orthorhombic RuTi3 (space group Immm) by hybrid DFT (HSE06) (remark: doubtful: it includes the strain energy of another functional's geometry) => ΔHf -0.49 eV per atom
monoclinic Ga2AlSi3P3 (space group Cm) by DFT-PBEsol => ΔHf -0.28 eV per atom
orthorhombic Sc8Te3Se5 (space group Imm2) by DFT-PBEsol => ΔHf -1.48 eV per atom
Sc4SnC2Se (space group P-6m2) by r2SCAN+D3(BJ)+SOC (remark: doubtful: it includes the strain energy of another functional's geometry) => ΔHf -1.15 eV per atom
orthorhombic In5TaTi6 (space group Cmmm) by OFR2 (remark: doubtful: it includes the strain energy of another functional's geometry) => ΔHf -0.17 eV per atom
tetragonal YMgGe (space group I4/mmm) by AM05 => ΔHf -0.71 eV per atom
NbMoCo5Pt (space group P1) by DFT (r2SCAN) (remark: doubtful) => ΔHf -0.07 eV per atom
orthorhombic SnNb6GeC2 (space group Amm2) by PET-OMat-S (machine-learned potential) => ΔHf -0.47 eV per atom